{"formula": "(111) surface of silicon with one H atop every top-layer Si atom", "case": "etch step F2(g) → F (on a further Si) + F (on the site's own Si), with the surface's Si-Si (the named bond) and Si-Si parted (the first reaction of F2 near the Si-Si back bond of (*Si)2SiF2; once the site has reacted with 1 HF), cell area 1.15 nm²", "xc": "HSE06-D3(BJ)//r2SCAN+rVV10", "remark": "not checked against measurements", "adsorption energy E_ads prior to reaction, with negative values for exothermic adsorption [eV]": -0.04, "reaction energy relative to the separated reactants [eV]": -5.85}